Calculated properties

crystal; case; method; remark; result
CH3C(O)2CHC(CH)O* on Mo(110); -; optB88-vdW//rev-vdW-DF2; the same calculation in rev-vdW-DF2 missed its lab check; ΔEf (vs. CH4(g), H2O(g), H2(g)) 2.26 eV
CH3C(C)C(CH3)CO* on Ru(10-15); -; optB88-vdW//rev-vdW-DF2; the same calculation in rev-vdW-DF2 missed its lab check; ΔEf (vs. CH4(g), H2O(g), H2(g)) 4.17 eV
interstitial oxygen in amorphous In2O3; at a site where it rests at charge 0 as a peroxide ion, with O bonded to In at 2.21 Å, In at 2.45 Å, In at 2.57 Å, and O bonded to In at 2.18 Å, In at 2.23 Å, Fermi level at the conduction band minimum, against ½O2; HISS; "a learned potential made the glass; not checked against measurements, and a related check on crystals missed; one site in one model"; "E_form, charge state 0 0.10 eV; E_form, charge state -2 -1.47 eV"
oxygen vacancy in amorphous InGaZnO4; mean over sites, Fermi level at the conduction band minimum, against ½O2; HSE06; "a learned potential made the glass; not checked against measurements; some of its traps are shallow in r2SCAN, and may ionise in a larger cell"; E_form, charge state 0 3.50 eV
Rh(acac) adsorbed on Rh(211); acac: acetylacetonate; optB88-vdW//rev-vdW-DF2; the same calculation in rev-vdW-DF2 missed its lab check; formation energy (reference phases: Rh(s), CH4(g), H2O(g), H2(g)) 3.81 eV
CH3CH2CH/C54-TiSi2(111) (Si-terminated); -; r2SCAN+rVV10//rev-vdW-DF2; the same calculation in rev-vdW-DF2 missed its lab check; ΔEf [CH4(g)/H2(g) reference] 2.29 eV
CHCC* on Ir(211); -; optB88-vdW//rev-vdW-DF2; the same calculation in rev-vdW-DF2 missed its lab check; ΔEf [CH4(g)/H2(g) reference] 3.62 eV
SiHN(CH3)2 adsorbed on the Si-terminated TaSi2(10-12) surface; -; rev-vdW-DF2; this method missed its lab check; formation energy relative to CH4(g), NH3(g), SiH4(g) and H2(g) 0.19 eV
one F atom replacing one O atom in amorphous In-Ga oxide (In:Ga atomic ratio 1:5); at an O site originally bonded to Ga at 1.85 Å, Ga at 1.87 Å, Ga at 1.95 Å, Fermi level at the conduction band minimum, against ½F2 and ½O2; HSE06 (relaxed in HSE06); "a learned potential made the glass; not checked against measurements; one site in one model; may include the glass's own relaxation"; E_form, charge state +1 -0.22 eV
Al(CH3)Cl adsorbed on Al-terminated Al3Ta(110); -; RPBE//rev-vdW-DF2; the same calculation in rev-vdW-DF2 missed its lab check; formation energy (reference phases: Al(s), CH4(g), HCl(g), H2(g)) -0.86 eV
surface-bound CHCHCHCHCCCHCH on IrSi (011) in the b < a < c axis setting, Si-terminated; -; rev-vdW-DF2; this method missed its lab check; ΔEf [CH4(g)/H2(g) reference] 9.21 eV